Calculated properties

formula	case	functional	remark	lowest segregation energy relative to the same kind of site in bulk NiAl (negative if bound) [eV]
symmetric Σ5 [001] tilt grain boundary on the (310) plane of CsCl-type NiAl containing Mn in place of Al	1.29 solute atoms/nm²	DFT (PBEsol)	not checked against measurements	0.02